{"compound": "tetragonal Au2 Ca1 Ge2", "space_group": "I4/mmm", "method": "DFT (r2SCAN)", "remark": "without LO-TO splitting", "highest phonon wavenumber at q = 0 (without LO–TO splitting) [cm-1]": 243}
{"compound": "InGa6P5As2", "space_group": "R3m", "system": "-2.25% uniaxial strain along [11-20], other dimensions held", "method": "DFT-PBEsol", "remark": "without LO-TO splitting", "highest phonon wavenumber at q = 0 (without LO–TO splitting) [cm-1]": 381}